Computed values

CoCuAl5 in R3m | vdW-DF-C09 | mean density of states in a window of roughly ±0.2 eV centred on EF: 0.437 states/eV per atom | near-EF spin polarization: -10.34 % | largest single-site spin moment (m_max): 0.528 μB
CoFe₆Si in P4/mmm, #123, point defect V_Co[0], 32-atom supercell, referenced to the pure elements | DFT-PBEsol | formation enthalpy: 2.46 eV
ZrCl, neutral Cl vacancy in a sheet, 36-atom cell | SOGGA | mean density of states in a window of roughly ±0.4 eV centred on EF: 0.516 states/eV per atom
AlRh₄TiZn₂ in P4/mmm, #123, point defect Al_Rh[0], 32-atom supercell, referenced to the pure elements | DFT-r2SCAN | formation enthalpy: 1.62 eV
(010) GePtZr₂ surface in P2₁/m, #11, thickness t = 7.8 Å | DFT-r2SCAN | workfunction: 3.80 eV
(10-10) Pd₇Pt₂ surface in P-62m, #189, thickness t = 13.1 Å | HISS | workfunction: 5.62 eV
(11-20) wurtzite CdO surface, thickness t = 7.2 Å | DFT-r2SCAN | calculated Eg^dir: 1.048 eV; vs experimental value: CdO (Fm-3m): smallest direct gap = 2.29 eV (polycrystal, optical, degenerate n-type, annealed at 1000 C, Burstein shifted, photocurrent spectroscopy)
(11-20) AuSnU surface in P6₃/mmc, #194, thickness t = 10.0 Å | DFT (LDA) | workfunction: 4.16 eV
YRuGa5 in P4/mmm, neutral He interstitial, 28-atom cell | MS-B86bl | mean density of states in a window of roughly ±0.4 eV centred on EF: 0.322 states/eV per atom
(11-20) C₄HfSiZr₂ surface in P3m1, #156, thickness t = 6.9 Å | DFT-HSE06 | VBM depth below vacuum: 3.48 eV
S₃Sc₄ in Cmmm, #65, point defect Te_S (site 1 of 2), site fraction 1/12 | DFT-r2SCAN | a: 7.283 Å | unit-cell parameter b: 10.26 Å | cell parameter along the c axis: 3.678 Å | avg. dopant–NN distance (6 neighbors): 2.837 Å | relative change in volume per atom: 2.503 %
La2GaTe in Cmcm, (001) surface, 13.1 Å film | DFT-HSE06 (remark: doubtful: it includes the strain energy of another functional's geometry) | surface energy γ: 0.87 J/m2
MoTa₂W₄ in Cm, #8 | DFT-r2SCAN | ΔHf: -0.09 eV/atom
(010) Au₃CuMg₂ surface in Cmmm, #65, thickness t = 20.2 Å | DFT-PBEsol | surface energy γ: 1.06 J/m2
(11-20) AgCuF₆ surface in R-3, #148, thickness t = 7.9 Å | HISS (remark: doubtful: it includes the strain energy of another functional's geometry) | surface energy γ: 0.66 J/m2
S₈Zr₅ in R-3m, #166, point defect Te_S (4-fold site), site fraction 1/32 | BEEF-vdW (remark: doubtful: it includes the strain energy of another functional's geometry) | substitutional energy: 1.71 eV
orthorhombic AgCNS in Pnnm, #58, point defect Fe_Ag, site fraction 1/8 | rVV10+U+SOC | net spin magnetic moment per cell: 2.999 μB | largest single-site spin moment (m_max): 2.762 μB | magnitude of the largest atomic orbital magnetic moment: 0.083 μB
Al₆NbPt₆Ti₃ in Pmm2, #25 | PET-OMAD-S (machine-learned potential) | isotropic aggregate VS: 2.657 km s⁻¹ | Debye temperature ΘD from the average sound velocity: 356.9 K
Mg2HfZrRh4 in P4/mmm, neutral Mg vacancy (site 1 of 2), 32-atom cell | DFT-PBEsol | mean density of states in a window of roughly ±0.4 eV centred on EF: 0.297 states/eV per atom
As₄Ga₂SiZn in I-42m, #121 | DFT-PBEsol | elastic stiffness c33: 111.0 GPa | elastic stiffness c44: 56.33 GPa | Hill-averaged Poisson ratio: 0.248 | isotropic aggregate VP: 5.095 km s⁻¹ | isotropic aggregate VS: 2.947 km s⁻¹ | Debye temperature ΘD from the average sound velocity: 347.5 K
CaLa₄N₄ in I4/m, #87 | DFT (LDA) | mean density of states in a window of roughly ±0.2 eV centred on EF: 0.575 states/eV per atom
Nb₅Se₄ in I4/m, #87, point defect S_Se, site fraction 1/12 | r2SCAN+SOC (remark: doubtful: it includes the strain energy of another functional's geometry) | substitutional energy: -0.50 eV
As₅Ga₆Sb in Pm, #6, point defect V_Ga[0] (site 6 of 6), 48-atom supercell, referenced to the pure elements | DFT-PBEsol (remark: doubtful) | formation enthalpy: 2.51 eV
CuAu-ordered CuInS₂ in P-4m2, #115, point defect Pb_In, site fraction 1/8 | DFT-r2SCAN | substitutional energy: 1.47 eV
CoMnNiPd in C2/m, #12 | PBEsol+DMFT | largest paramagnetic-state d-shell local moment at long times: 3.059 μB | largest unscreened (instantaneous) d-shell local moment: 3.353 μB
Al₄LaLu₃O₁₂ in Im-3m, #229 | MACE-MPA-0 (machine-learned potential) | ΔHf: -3.33 eV/atom
(11-20) BaGaHSn surface in P3m1, #156, thickness t = 11.3 Å | MS-B86bl (remark: doubtful: it includes the strain energy of another functional's geometry) | surface energy γ: 0.59 J/m2
PtRu₂W in Cmcm, #63 | PBEsol+DMFT | largest paramagnetic-state d-shell local moment at long times: 0.088 μB | largest unscreened (instantaneous) d-shell local moment: 1.530 μB | quasiparticle mass renormalisation: 1.131
AgAu3Cu2Sn2 in Pm, neutral Cu vacancy (next to 1 Ag, 3 Au, 2 Cu and 4 Sn), 32-atom cell, from the pure elements | PET-MAD-S 1.6 (machine-learned potential) | formation enthalpy: 0.18 eV
Mn₂SiTa in Fm-3m, #225 | DFT-PBEsol | ΔHf: -0.48 eV/atom
PSc₂Te₂, point defect Cl_Te in a sheet, doped with 7.14% chlorine | SG4 | mean density of states in a window of roughly ±0.4 eV centred on EF: 0.438 states/eV per atom
F₅NiSc in C2/c, #15, point defect Heᵢ[0], 28-atom supercell, referenced to the pure elements | DFT-r2SCAN (remark: not the ground state) | formation enthalpy: 0.40 eV